DFT results

When the LaRh5P2 (103) surface [Immm] is calculated with the study of adsorption in HSE06+D4 (starting from r²SCAN's structures), the adsorption energy of H by HSE06+D4 is -0.93 eV, the adsorption energy of CO by HSE06+D4 is -2.33 eV and the adsorption energy of H less that of CO by HSE06+D4 is 1.40 eV.

When V4Zn5 [I4/mmm] is calculated with DFT-r2SCAN, the share of the equilibrium shape on {001} is 12 %.